Relaxed structures from a DFT study of Ru on In's site in InAlP2 (P-4m2)

They can include metastable forms and reference structures, such as a clean host or a free molecule. Learned potentials proposed many of the starting structures, and made any amorphous part.

A periodic cell (Al24In23P48Ru, charge +2, atomic moments summing to 0.7 μB), relaxed in r2SCAN:
96
Lattice="0 8.0328 11.3876 8.0328 -12.0491 0 8.0328 12.0491 0" pbc="T T T"
In 12.028 -4.029 0.001
In 4.002 0.003 0.032
In 8.027 0.009 0.013
In 12.051 0 0.035
Ru 16.047 0.001 0.013
In 4.025 4.029 0.008
In 8.028 4.048 0.001
In 12.036 4.031 0.006
P 8.027 -10.248 1.425
P 8.031 10.239 1.41
P 8.029 -6.073 1.544
P 4.021 -2.018 1.54
P 8.026 -2.027 1.536
P 12.028 -2.018 1.544
P 4.024 2.015 1.55
P 8.031 2.034 1.561
P 12.037 2.019 1.552
P 4.01 6.025 1.56
P 12.044 6.026 1.562
P 8.026 6.078 1.56
Al 6.021 -6.04 2.841
Al 10.034 -6.041 2.844
Al 6.03 -2.008 2.845
Al 10.02 -2.014 2.847
Al 2.031 1.961 2.832
Al 14.03 1.962 2.834
Al 5.992 10.08 2.82
Al 10.058 10.083 2.821
Al 6.025 2.022 2.866
Al 10.033 2.018 2.866
Al 6.012 6.048 2.852
Al 10.037 6.048 2.853
P 6.019 -4.024 4.128
P 10.036 -4.029 4.132
P 6.02 -0.003 4.143
P 10.033 -0.009 4.144
P 1.98 3.984 4.117
P 6.016 4.043 4.15
P 14.073 3.988 4.115
P 6.041 8.07 4.122
P 10.017 8.075 4.118
P 2.006 -0.01 4.165
P 14.047 -0.013 4.165
P 10.041 4.039 4.151
In 8.026 -4.012 5.676
In 4.038 -0.007 5.721
In 8.027 0.014 5.692
In 12.016 -0.003 5.717
In 3.993 4.015 5.691
In 8.028 4.023 5.698
In 12.064 4.013 5.691
In 4.013 8.046 5.677
In 8.029 8.039 5.696
In 12.043 8.048 5.675
In 8.025 12.046 5.713
In 8.026 16.049 5.689
P 8.024 -6.018 7.228
P 8.033 -2.017 7.239
P 8.026 2.009 7.242
P 12.048 2.012 7.25
P 8.023 6.033 7.244
P 8.026 14.06 7.247
P 4.004 2.014 7.252
P 3.973 6.046 7.258
P 12.072 6.051 7.253
P 3.99 10.016 7.28
P 8.032 10.033 7.254
P 12.071 10.015 7.277
Al 6.022 2.016 8.534
Al 10.032 2.018 8.532
Al 6.005 6.021 8.531
Al 10.039 6.024 8.531
Al 6.018 10.049 8.547
Al 10.043 10.047 8.549
Al 10.028 14.046 8.541
Al 6.019 14.051 8.54
Al 6.064 -1.984 8.562
Al 10 -1.987 8.567
Al 1.956 6.004 8.56
Al 14.088 6.007 8.554
P 6.011 0.007 9.845
P 10.053 0.009 9.84
P 2.014 4.008 9.841
P 6.017 4.016 9.828
P 10.04 4.019 9.826
P 14.037 4.015 9.838
P 5.988 8.032 9.829
P 10.066 8.033 9.832
P 6.021 12.052 9.841
P 10.038 12.05 9.845
P 1.778 8.026 9.983
P 14.265 8.041 9.97
In 8.025 16.082 11.346
In 8.036 -0.022 11.35
In 4.026 4.001 11.385
In 8.029 3.992 11.371

A periodic cell (Al12In11P24Ru, charge +2, net moment 1 μB), relaxed in HSE06:
48
Lattice="-4.0164 -8.0328 -5.6938 4.0164 -8.0328 5.6938 -8.0328 4.0164 5.6938" pbc="T T T"
Al -6.077 -6.076 -2.881
P -2.033 -11.994 -1.564
P -6.018 -8.049 -1.559
P -6.066 -4.055 -1.595
P -2.058 -4.08 -1.584
P -2.015 -8.045 -1.541
In -4.03 -12.018 0.004
In -4.026 -8.052 0.021
In -8.036 -4.03 0.028
In -4.057 -4.047 -0.012
P -0.024 -14.257 1.379
P -0.004 -1.818 1.371
P -8.01 -6.041 1.536
P -4 -6.034 1.545
P -8.026 -2.003 1.526
P -4.03 -2.032 1.52
P -4.044 -10.055 1.598
P 0.027 -10.059 1.585
P 0.043 -6.006 1.574
Al -2.009 -10.048 2.85
Al -10.014 -5.975 2.8
Al -5.999 -6.011 2.844
Al -1.988 -6.004 2.839
Al -10.028 -2.075 2.799
Al -6.028 -2.024 2.84
Al -2.033 -1.973 2.8
Al -6.062 -10.006 2.888
P -1.94 -8.024 4.125
P -6.025 -4.014 4.145
P -1.977 -3.979 4.102
P -6.024 -0.022 4.145
P -5.988 -8.008 4.16
P -6.258 -12.045 4.29
P 2.217 -8.032 4.286
In -8.022 -8.004 5.636
In -8.054 -0.025 5.629
In -3.961 -8.023 5.687
Ru 4.002 -8.033 5.692
In -8.019 -4.019 5.698
In -3.995 -4.001 5.66
In -4.015 -0.007 5.686
In 0 -8.014 5.761
P -4.015 -6.007 7.227
P -3.999 -2.017 7.242
P -0.061 -5.98 7.264
Al -5.976 -6.07 8.561
Al -2.073 -6.05 8.578
Al -5.968 -1.959 8.564

A periodic cell (Al12In11P24Ru, charge +1), relaxed in HSE06:
48
Lattice="-4.0164 -8.0328 -5.6938 4.0164 -8.0328 5.6938 -8.0328 4.0164 5.6938" pbc="T T T"
Al -6.05 -6.073 -2.888
P -2.025 -12 -1.572
P -6.021 -8.044 -1.558
P -6.051 -4.055 -1.591
P -2.042 -4.066 -1.583
P -2.015 -8.041 -1.541
In -4.02 -12.032 0.001
In -4.027 -8.052 0.021
In -8.054 -4.03 0.003
In -4.042 -4.037 -0.018
P -0.019 -14.231 1.374
P -0.005 -1.83 1.364
P -8.016 -6.032 1.537
P -4 -6.028 1.544
P -8.026 -2.015 1.531
P -4.029 -2.025 1.526
P -4.045 -10.062 1.594
P 0.023 -10.057 1.578
P 0.049 -6.009 1.572
Al -10.035 -5.977 2.795
Al -6.006 -6.019 2.843
Al -1.984 -6.012 2.84
Al -10.044 -2.065 2.796
Al -6.026 -2.021 2.841
Al -2.016 -1.97 2.792
Al -6.068 -10.033 2.895
Al -2.007 -10.047 2.853
P -1.957 -8.024 4.138
P -6.025 -4.018 4.145
P -1.979 -3.981 4.102
P -6.028 -0.015 4.14
P -6.001 -8.016 4.151
P -6.224 -12.052 4.306
P 2.183 -8.029 4.294
In -8.027 -8.034 5.658
In -3.98 -8.033 5.688
In 0.023 -8.016 5.738
Ru 3.999 -8.028 5.69
In -8.024 -4.019 5.702
In -3.995 -4.002 5.665
In -8.047 0.002 5.653
In -4.017 -0.003 5.684
P -4.018 -6.015 7.223
P -4.003 -2.007 7.235
P -0.053 -5.99 7.268
Al -5.981 -6.044 8.567
Al -2.072 -6.029 8.581
Al -5.965 -1.984 8.575

A periodic cell (Al12In11P24Ru, net moment 1 μB), relaxed in HSE06:
48
Lattice="-4.0164 -8.0328 -5.6938 4.0164 -8.0328 5.6938 -8.0328 4.0164 5.6938" pbc="T T T"
Al -2.02 -10.003 -2.856
Al -6.023 -6.056 -2.857
Al -2.024 -6.057 -2.855
P -2.003 -12.037 -1.566
P -6.066 -4.039 -1.555
P -2.031 -4.03 -1.56
P -6.03 -8.032 -1.528
P -2.005 -8.033 -1.515
In -3.998 -12.052 0.002
In -4.023 -8.048 0.03
In 0.012 -8.035 0.026
In -8.134 -4.021 -0.029
In -4.04 -4.015 -0.003
In -0.014 -3.928 0.004
P -0.006 -14.259 1.469
P -8.045 -6.014 1.541
P -8.048 -2.018 1.532
P -4.014 -2.004 1.546
P 0.002 -1.791 1.455
P -4.025 -10.065 1.583
P 0.021 -10.081 1.558
P -4.009 -6.022 1.555
P 0.036 -5.985 1.551
Al -6.03 -6.024 2.841
Al -1.982 -6.021 2.842
Al -6.037 -2.007 2.832
Al -1.992 -1.969 2.828
Al -6.065 -10.06 2.861
Al -1.994 -10.053 2.854
P -6.022 -8.039 4.135
P -1.942 -8.032 4.143
P -6.034 -4.014 4.137
P -1.973 -3.997 4.116
P -6.051 0.004 4.129
P -6.255 -12.059 4.218
P 2.221 -8.038 4.214
In -8.024 -8.115 5.698
In -3.989 -8.05 5.665
In 0.102 -8.028 5.691
Ru 4.005 -8.024 5.698
In -4.001 -4.008 5.656
In -4.043 0.017 5.682
P -4.017 -6.03 7.194
P -4.013 -2.002 7.208
P -0.014 -6.02 7.254
Al -5.984 -6.027 8.546
Al -2.053 -6.015 8.538
Al -5.979 -2.013 8.55

A periodic cell (Al12In11P24Ru, charge -1, net moment 2 μB), relaxed in HSE06:
48
Lattice="-4.0164 -8.0328 -5.6938 4.0164 -8.0328 5.6938 -8.0328 4.0164 5.6938" pbc="T T T"
Al -2.041 -10.012 -2.871
Al -5.994 -6.06 -2.883
Al -2.028 -6.044 -2.873
P -2.003 -12.049 -1.575
P -6.02 -4.04 -1.572
P -2.008 -4.019 -1.567
P -6.037 -8.036 -1.533
P -1.998 -8.029 -1.535
In -8.084 -4.017 -0.054
In -0.002 -12.166 0.016
In -3.997 -12.06 -0.005
In -4.016 -8.041 0.005
In 0.004 -8.033 0.023
In -4.014 -4.009 -0.011
In -0.013 -3.897 0.024
P 0.012 -14.289 1.467
P 0.009 -10.088 1.532
P -8.044 -6.005 1.543
P -4.018 -6.022 1.546
P 0.019 -5.981 1.541
P -8.035 -2.02 1.535
P -4.022 -2.001 1.547
P -0.016 -1.774 1.475
P -4.016 -10.054 1.553
Al -1.996 -10.052 2.841
Al -6.036 -6.027 2.847
Al -1.995 -6.028 2.84
Al -6.034 -1.996 2.843
Al -1.99 -1.981 2.822
Al -6.032 -10.082 2.869
Al 2.014 -10.012 2.866
Al 2.024 -6.068 2.877
P -6.031 -8.043 4.136
P -1.995 -8.037 4.141
P -6.028 -4.011 4.145
P -1.991 -4.008 4.125
P -6.044 0.02 4.141
P -6.16 -12.038 4.226
P 2.137 -8.047 4.224
In -4.015 -8.035 5.688
In 0.063 -8.033 5.666
Ru 4.01 -8.036 5.69
In -4.002 -4.014 5.684
In -4.037 0.009 5.701
P -4.016 -6.022 7.234
P -0.004 -6.032 7.243
P -4.015 -2.01 7.237
Al -2.017 -5.974 8.563

A periodic cell (Al12In11P24Ru, charge -2, net moment 3 μB), relaxed in HSE06:
48
Lattice="-4.0164 -8.0328 -5.6938 4.0164 -8.0328 5.6938 -8.0328 4.0164 5.6938" pbc="T T T"
Al -2.064 -10.047 -2.887
Al -5.968 -6.023 -2.894
Al -2.068 -6.017 -2.888
P -1.989 -12.056 -1.562
P -6.025 -8.032 -1.561
P -2.005 -8.032 -1.569
P -6.031 -4.02 -1.553
P -1.988 -4.008 -1.559
In -8.114 -4.013 -0.063
In -3.992 -12.068 -0.004
In -0.005 -12.132 0.048
In -4.012 -8.043 -0.014
In -0.014 -8.033 0.007
Ru -12.045 -4.017 0
In -4.005 -4.001 -0.02
In -0.004 -3.929 0.048
P -0.001 -14.208 1.461
P 0.008 -10.051 1.545
P -4.022 -10.048 1.549
P -8.045 -6.01 1.537
P -4.018 -6.023 1.537
P 0.007 -6.012 1.543
P -8.047 -2.023 1.544
P -4.009 -1.999 1.545
P 0.002 -1.853 1.465
Al -2 -10.042 2.843
Al -6.038 -6.035 2.84
Al -1.999 -6.034 2.845
Al -6.029 -1.997 2.833
Al -1.951 -2.002 2.801
Al -6.035 -10.098 2.887
Al 2.011 -9.983 2.892
Al 2.011 -6.079 2.889
P -6.04 -8.041 4.142
P -6.031 -4.015 4.138
P -2.002 -4.016 4.138
P -6.041 0.006 4.141
P -6.18 -12.055 4.218
P -2.002 -8.036 4.155
P 2.164 -8.029 4.228
In 0.091 -8.027 5.649
In -4.024 -8.036 5.697
In -4.01 -4.021 5.698
In -4.021 0.003 5.686
P -4.019 -6.029 7.248
P 0.005 -6.038 7.246
P -4.019 -2.007 7.239
Al -2.006 -5.975 8.572

A periodic cell (Al12In11P24Ru, charge +3), relaxed in HSE06 with forces of up to 0.10 eV/Å left:
48
Lattice="-4.0164 -8.0328 -5.6938 4.0164 -8.0328 5.6938 -8.0328 4.0164 5.6938" pbc="T T T"
Al -6.094 -6.077 -2.874
P -6.008 -8.065 -1.557
P -2.019 -8.044 -1.56
P -6.07 -4.052 -1.602
P -2.071 -4.081 -1.583
P -2.039 -11.997 -1.546
In -4.04 -12.015 0.014
In -4.016 -8.052 0.022
In -4.068 -4.051 0.005
In -8.014 -4.024 0.04
P -0.033 -14.305 1.392
P 0.005 -1.804 1.377
P -8.009 -6.047 1.532
P -4.003 -6.041 1.545
P -8.023 -1.988 1.52
P -4.029 -2.032 1.52
P -4.034 -10.052 1.598
P 0.028 -10.049 1.587
P 0.025 -6.009 1.58
Al -2.005 -10.048 2.846
Al -10.001 -5.984 2.803
Al -6.001 -6.006 2.84
Al -1.999 -5.999 2.839
Al -10.013 -2.065 2.798
Al -6.032 -2.016 2.836
Al -2.036 -1.981 2.797
Al -6.038 -9.988 2.886
P -1.929 -8.025 4.113
P -6.024 -4.007 4.135
P -1.974 -3.978 4.103
P -5.976 -8.001 4.17
P -6.029 -0.028 4.159
P -6.296 -12.042 4.273
P 2.231 -8.036 4.286
In -8.012 -7.974 5.631
In -8.065 -0.037 5.632
In -3.941 -8.009 5.688
Ru 4.004 -8.037 5.691
In -8.013 -4.014 5.693
In -3.992 -4.001 5.659
In -4.012 -0.009 5.688
In -0.021 -8.014 5.774
P -4.011 -5.994 7.24
P -0.066 -5.98 7.26
P -3.995 -2.036 7.269
Al -5.978 -6.076 8.564
Al -2.06 -6.066 8.584
Al -5.986 -1.948 8.566

A periodic cell (Al12In11P24Ru, charge -3, net moment 2 μB), relaxed in HSE06:
48
Lattice="-4.0164 -8.0328 -5.6938 4.0164 -8.0328 5.6938 -8.0328 4.0164 5.6938" pbc="T T T"
Al -2.081 -10.04 -2.866
Al -5.935 -6.025 -2.889
Al -2.076 -6.009 -2.872
P -1.98 -12.078 -1.569
P -1.979 -3.985 -1.556
P -6.023 -8.026 -1.543
P -2.005 -8.023 -1.548
P -6.029 -4.016 -1.544
In -8.16 -4.006 -0.09
In -4.01 -8.049 0.002
In -0.014 -8.034 0.02
Ru -12.04 -4.015 0.003
In -3.998 -3.988 -0.017
In -0.01 -12.177 0.067
In -0.01 -3.878 0.074
P 0.016 -14.26 1.475
P 0.009 -10.059 1.54
P -8.07 -5.998 1.532
P -4.026 -6.017 1.545
P 0.002 -6.005 1.539
P -8.06 -2.026 1.54
P 0.011 -1.792 1.482
P -4.01 -10.064 1.551
P -3.998 -1.986 1.556
Al -1.99 -10.044 2.847
Al -6.061 -6.038 2.834
Al -2 -6.045 2.846
Al -6.037 -1.986 2.825
Al -1.927 -1.99 2.809
Al -6.047 -10.126 2.871
Al 2.019 -9.962 2.889
Al 2.009 -6.108 2.89
P -6.059 -8.058 4.125
P -6.039 -4.013 4.13
P -1.992 -4.025 4.132
P -6.057 0.022 4.135
P -6.237 -12.062 4.2
P -1.997 -8.041 4.166
P 2.224 -8.034 4.226
In 0.139 -8.028 5.63
In -4.039 -8.043 5.681
In 0.039 -4.052 5.688
In -4.008 -4.024 5.68
In -4.036 0.011 5.683
P -4.021 -6.029 7.227
P -4.031 -2.011 7.223
P 0.031 -6.051 7.25
Al -2.005 -5.959 8.553

A periodic cell (Al12In11P24Ru, charge -1), relaxed in HSE06:
48
Lattice="-4.0164 -8.0328 -5.6938 4.0164 -8.0328 5.6938 -8.0328 4.0164 5.6938" pbc="T T T"
P -3.99 -6.255 -4.178
Al -2.038 -10.01 -2.837
Al -5.984 -6.052 -2.85
Al -2.029 -6.039 -2.824
P -1.988 -12.064 -1.568
P -2.009 -3.998 -1.55
P -6.029 -8.028 -1.514
P -2 -8.031 -1.499
P -6.064 -4.035 -1.54
In -8.181 -4.015 -0.058
In 0.006 -12.185 0.034
In -3.98 -12.072 0.001
In -4.019 -8.05 0.04
In 0.013 -8.034 0.036
In -4.028 -4.003 -0.003
In -0.011 -3.868 0.04
P 0.01 -10.093 1.54
P -8.063 -6.001 1.541
P 0.029 -5.975 1.538
P -8.058 -2.023 1.536
P 0.024 -1.74 1.482
P -4.023 -10.077 1.579
P -4.015 -6.017 1.562
P -4 -1.992 1.553
Al -6.048 -6.032 2.839
Al -1.979 -6.027 2.841
Al -6.038 -1.994 2.825
Al -1.958 -1.961 2.828
Al -6.073 -10.099 2.859
Al -1.991 -10.06 2.852
P -6.039 -8.058 4.125
P -1.947 -8.04 4.145
P -6.04 -4.011 4.127
P -1.965 -4.001 4.115
P -6.064 0.021 4.125
P -6.302 -12.07 4.213
P 2.227 -8.05 4.166
In -4.001 -4.011 5.644
In -4.002 -8.062 5.654
In 0.139 -8.031 5.658
Ru 3.966 -8.004 5.702
In -4.055 0.027 5.679
P -4.014 -6.035 7.175
P -4.018 -2.003 7.192
P 0.013 -6.039 7.255
Al -5.989 -6.008 8.525
Al -2.043 -5.99 8.526
Al -5.987 -2.044 8.539

A periodic cell (Al12In11P24Ru, charge -2, net moment 1 μB), relaxed in HSE06:
48
Lattice="-4.0164 -8.0328 -5.6938 4.0164 -8.0328 5.6938 -8.0328 4.0164 5.6938" pbc="T T T"
P -3.968 -6.287 -4.198
Al -2.066 -10.021 -2.859
Al -5.951 -6.068 -2.881
Al -2.034 -6.032 -2.851
P -1.984 -12.076 -1.577
P -6.023 -4.046 -1.561
P -1.992 -4 -1.553
P -6.034 -8.041 -1.52
P -1.995 -8.03 -1.524
In -8.135 -4.008 -0.081
In 0.001 -12.217 0.042
In -4.011 -8.053 0.015
In 0.001 -8.042 0.034
In -4.009 -4.003 -0.009
In -0.016 -3.86 0.062
P 0.007 -10.105 1.517
P -8.066 -5.992 1.541
P 0.018 -5.989 1.537
P -8.044 -2.024 1.538
P -0.007 -1.74 1.487
P -4.009 -10.076 1.553
P -4.019 -6.024 1.552
P -4.007 -1.998 1.56
Al -1.986 -10.068 2.839
Al -6.053 -6.034 2.838
Al -1.989 -6.045 2.844
Al -6.037 -1.985 2.836
Al -1.955 -1.988 2.824
Al -6.04 -10.115 2.864
Al 2.013 -10.008 2.855
Al 2.026 -6.099 2.873
P -6.046 -8.059 4.122
P -1.984 -8.054 4.148
P -6.039 -4.012 4.134
P -1.981 -4.024 4.128
P -6.059 0.032 4.14
P -6.227 -12.041 4.228
P 2.165 -8.068 4.192
In -4.021 -8.048 5.672
In 0.111 -8.042 5.65
Ru 3.971 -8.026 5.689
In 0.042 -4.056 5.688
In -4.005 -4.021 5.669
In -4.049 0.019 5.697
P -4.019 -6.031 7.214
P -4.021 -2.013 7.219
P 0.019 -6.051 7.254
Al -2.021 -5.955 8.555

A periodic cell (Al12In11P24Ru, charge +2, net moment 1 μB), relaxed in DD-RSH-CAM:
48
Lattice="-4.0164 -8.0328 -5.6938 4.0164 -8.0328 5.6938 -8.0328 4.0164 5.6938" pbc="T T T"
Al -6.076 -6.079 -2.885
P -2.033 -11.991 -1.571
P -6.018 -8.048 -1.565
P -6.068 -4.058 -1.603
P -2.06 -4.083 -1.592
P -2.016 -8.045 -1.545
In -4.03 -12.017 0.004
In -4.027 -8.054 0.023
In -8.042 -4.031 0.026
In -4.058 -4.047 -0.014
P -0.024 -14.266 1.378
P -0.004 -1.809 1.372
P -8.009 -6.041 1.542
P -8.026 -2.004 1.53
P -4.032 -2.032 1.525
P -4.046 -10.057 1.608
P 0.029 -10.061 1.593
P -3.999 -6.034 1.551
P 0.046 -6.004 1.582
Al -10.015 -5.972 2.797
Al -5.999 -6.011 2.844
Al -1.986 -6.004 2.839
Al -10.03 -2.078 2.796
Al -6.028 -2.024 2.84
Al -2.032 -1.97 2.796
Al -6.065 -10.007 2.892
Al -2.009 -10.049 2.851
P -1.935 -8.023 4.119
P -6.026 -4.014 4.139
P -1.975 -3.976 4.093
P -6.023 -0.022 4.139
P -5.987 -8.007 4.155
P -6.268 -12.045 4.29
P 2.224 -8.032 4.284
In -8.022 -8.009 5.637
In -8.055 -0.021 5.629
In -3.959 -8.023 5.686
Ru 4.001 -8.034 5.691
In -8.02 -4.019 5.7
In -3.993 -4 5.658
In -4.014 -0.008 5.686
In 0.008 -8.013 5.762
P -4.015 -6.006 7.231
P -3.999 -2.017 7.247
P -0.064 -5.978 7.272
Al -5.973 -6.069 8.566
Al -2.076 -6.048 8.582
Al -5.964 -1.959 8.568

A periodic cell (Al12In11P24Ru, charge +1), relaxed in DD-RSH-CAM:
48
Lattice="-4.0164 -8.0328 -5.6938 4.0164 -8.0328 5.6938 -8.0328 4.0164 5.6938" pbc="T T T"
Al -6.048 -6.075 -2.892
P -2.025 -11.997 -1.58
P -6.02 -8.044 -1.565
P -6.053 -4.057 -1.599
P -2.043 -4.068 -1.591
P -2.016 -8.041 -1.547
In -4.019 -12.032 0.001
In -4.028 -8.054 0.022
In -8.057 -4.03 0.001
In -4.043 -4.036 -0.02
P -0.02 -14.238 1.372
P -0.005 -1.823 1.363
P -8.016 -6.032 1.542
P -8.026 -2.016 1.536
P -4.03 -2.025 1.531
P -4.047 -10.063 1.604
P 0.025 -10.059 1.586
P -3.999 -6.028 1.55
P 0.051 -6.008 1.579
Al -10.037 -5.975 2.792
Al -6.006 -6.019 2.843
Al -1.982 -6.012 2.84
Al -10.047 -2.067 2.792
Al -6.026 -2.021 2.841
Al -2.013 -1.968 2.788
Al -6.07 -10.036 2.9
Al -2.007 -10.047 2.854
P -6 -8.016 4.146
P -1.954 -8.024 4.132
P -6.026 -4.018 4.139
P -1.977 -3.978 4.094
P -6.028 -0.015 4.134
P -6.232 -12.052 4.307
P 2.189 -8.029 4.294
In -8.027 -8.036 5.658
In -3.979 -8.033 5.688
In 0.027 -8.014 5.738
Ru 3.998 -8.029 5.69
In -8.024 -4.019 5.703
In -3.994 -4.002 5.663
In -8.048 0.004 5.652
In -4.017 -0.003 5.684
P -4.018 -6.014 7.229
P -4.004 -2.008 7.241
P -0.056 -5.989 7.276
Al -5.979 -6.042 8.571
Al -2.074 -6.026 8.585
Al -5.963 -1.987 8.58

A periodic cell (Al12In11P24Ru, net moment 1 μB), relaxed in DD-RSH-CAM:
48
Lattice="-4.0164 -8.0328 -5.6938 4.0164 -8.0328 5.6938 -8.0328 4.0164 5.6938" pbc="T T T"
Al -2.021 -10.003 -2.855
Al -6.022 -6.055 -2.856
Al -2.024 -6.056 -2.854
P -2.002 -12.037 -1.572
P -6.07 -4.038 -1.559
P -2.031 -4.03 -1.565
P -6.03 -8.032 -1.534
P -2.004 -8.033 -1.521
In -3.997 -12.052 0.002
In -4.023 -8.049 0.03
In 0.012 -8.035 0.026
In -8.141 -4.021 -0.031
In -4.041 -4.015 -0.003
In -0.014 -3.921 0.005
P -0.006 -14.267 1.478
P -8.046 -6.013 1.547
P -8.049 -2.019 1.538
P 0.003 -1.784 1.463
P -4.025 -10.066 1.589
P 0.02 -10.085 1.563
P -4.008 -6.023 1.561
P 0.036 -5.982 1.555
P -4.013 -2.003 1.551
Al -6.03 -6.024 2.842
Al -1.981 -6.02 2.842
Al -6.037 -2.007 2.832
Al -1.991 -1.969 2.828
Al -6.065 -10.061 2.861
Al -1.994 -10.053 2.855
P -6.022 -8.039 4.13
P -1.938 -8.032 4.138
P -6.034 -4.013 4.131
P -1.972 -3.996 4.11
P -6.052 0.005 4.123
P -6.261 -12.06 4.208
P 2.226 -8.039 4.204
In -8.024 -8.122 5.7
In -3.987 -8.05 5.664
In 0.109 -8.028 5.689
Ru 4.005 -8.024 5.696
In -4 -4.008 5.656
In -4.044 0.018 5.682
P -4.018 -6.03 7.198
P -4.013 -2.002 7.213
P -0.014 -6.021 7.26
Al -5.985 -6.027 8.545
Al -2.053 -6.014 8.537
Al -5.979 -2.014 8.55

A periodic cell (Al12In11P24Ru, charge -1, net moment 2 μB), relaxed in DD-RSH-CAM with forces of up to 0.10 eV/Å left:
48
Lattice="-4.0164 -8.0328 -5.6938 4.0164 -8.0328 5.6938 -8.0328 4.0164 5.6938" pbc="T T T"
Al -2.039 -10.014 -2.867
Al -5.995 -6.058 -2.879
Al -2.026 -6.043 -2.87
P -2.003 -12.051 -1.582
P -6.02 -4.038 -1.576
P -2.008 -4.016 -1.574
P -6.039 -8.035 -1.537
P -1.996 -8.028 -1.54
In -8.087 -4.017 -0.058
In -0.002 -12.171 0.015
In -3.996 -12.061 -0.005
In -4.015 -8.04 0.003
In 0.005 -8.033 0.023
In -4.013 -4.008 -0.01
In -0.013 -3.893 0.023
Ru -0.006 -0.004 0.007
P 0.013 -14.287 1.482
P 0.007 -10.092 1.533
P -8.044 -6.004 1.548
P 0.016 -5.977 1.542
P -8.035 -2.022 1.54
P -0.016 -1.777 1.49
P -4.015 -10.052 1.556
P -4.019 -6.022 1.552
P -4.022 -2 1.552
Al -1.996 -10.052 2.841
Al -6.036 -6.027 2.848
Al -1.996 -6.028 2.84
Al -6.034 -1.996 2.844
Al -1.992 -1.983 2.826
Al -6.03 -10.083 2.867
Al 2.011 -10.011 2.863
Al 2.02 -6.07 2.874
P -6.031 -8.044 4.13
P -1.995 -8.037 4.136
P -6.028 -4.011 4.139
P -1.991 -4.01 4.12
P -6.044 0.022 4.134
P -6.162 -12.038 4.216
P 2.139 -8.048 4.213
In -4.015 -8.035 5.689
In 0.066 -8.034 5.66
In -4.002 -4.013 5.685
In -4.039 0.009 5.702
P -4.016 -6.023 7.241
P -0.002 -6.035 7.245
P -4.016 -2.009 7.244
Al -2.014 -5.972 8.56

A periodic cell (Al12In11P24Ru, charge +3), relaxed in DD-RSH-CAM with forces of up to 0.12 eV/Å left:
48
Lattice="-4.0164 -8.0328 -5.6938 4.0164 -8.0328 5.6938 -8.0328 4.0164 5.6938" pbc="T T T"
Al -6.088 -6.08 -2.88
P -2.038 -11.994 -1.553
P -6.011 -8.068 -1.562
P -2.018 -8.043 -1.572
P -6.072 -4.057 -1.61
P -2.068 -4.08 -1.595
In -4.038 -12.018 0.014
In -4.014 -8.055 0.019
In -8.023 -4.023 0.034
In -4.065 -4.048 0.002
P -0.035 -14.317 1.39
P 0.006 -1.794 1.369
P -8.011 -6.046 1.538
P -4.002 -6.04 1.55
P -8.022 -1.989 1.526
P -4.027 -2.03 1.527
P -4.034 -10.053 1.611
P 0.033 -10.052 1.591
P 0.028 -6.007 1.587
Al -1.999 -10.05 2.848
Al -10.009 -5.984 2.795
Al -6.001 -6.008 2.838
Al -1.997 -5.999 2.839
Al -10.02 -2.062 2.79
Al -6.032 -2.014 2.835
Al -2.026 -1.978 2.787
Al -6.039 -9.996 2.895
P -1.928 -8.025 4.107
P -6.025 -4.006 4.126
P -1.973 -3.974 4.094
P -5.979 -8.002 4.164
P -6.033 -0.029 4.155
P -6.302 -12.045 4.276
P 2.233 -8.034 4.292
In -8.013 -7.987 5.639
In -8.067 -0.026 5.64
In -3.941 -8.009 5.687
Ru 4.004 -8.035 5.687
In -8.014 -4.013 5.697
In -3.991 -4.001 5.661
In -4.013 -0.009 5.689
In -0.012 -8.014 5.769
P -4.012 -5.995 7.247
P -0.07 -5.982 7.269
P -3.997 -2.037 7.28
Al -5.977 -6.065 8.573
Al -2.062 -6.061 8.592
Al -5.987 -1.954 8.575

A periodic cell (Al12In11P24Ru, charge +3, net moment 2 μB), relaxed in DD-RSH-CAM:
48
Lattice="-4.0164 -8.0328 -5.6938 4.0164 -8.0328 5.6938 -8.0328 4.0164 5.6938" pbc="T T T"
Al -6.059 -6.077 -2.886
P -2.015 -11.993 -1.568
P -6.039 -8.052 -1.567
P -2.005 -8.045 -1.551
P -6.08 -4.059 -1.597
P -2.049 -4.078 -1.586
In -4.061 -4.05 -0.051
In -4.029 -8.046 -0.032
In -8.051 -4.03 0.033
Ru -0.012 0.001 0.009
P -0.02 -14.257 1.386
P 0.003 -1.819 1.374
P -8.012 -6.039 1.533
P -8.028 -2.006 1.524
P -4.04 -10.054 1.641
P 0.03 -10.051 1.598
P -4.002 -6.042 1.593
P 0.049 -6.011 1.587
P -4.034 -2.037 1.551
Al -10.009 -5.977 2.794
Al -1.962 -6.002 2.845
Al -10.024 -2.071 2.795
Al -6.05 -2.028 2.843
Al -2.012 -1.974 2.787
Al -6.085 -10 2.9
Al -1.982 -10.043 2.862
Al -6.03 -6.011 2.855
P -1.95 -8.017 4.13
P -6.02 -4.014 4.14
P -1.993 -3.972 4.099
P -6.02 -0.024 4.136
P -5.984 -8.005 4.16
P -6.271 -12.046 4.295
P 2.233 -8.033 4.285
In -8.044 -0.034 5.634
In -8.012 -8 5.651
In -3.967 -8.026 5.703
In 0.015 -8.017 5.723
In -8.011 -4.018 5.704
In -4.005 -3.999 5.673
In -0.011 -3.982 5.652
In -4.03 -0.008 5.7
P -4.015 -6.006 7.229
P -3.998 -2.015 7.249
P -0.062 -5.969 7.292
Al -5.971 -6.07 8.558
Al -2.094 -6.052 8.581
Al -5.963 -1.96 8.564
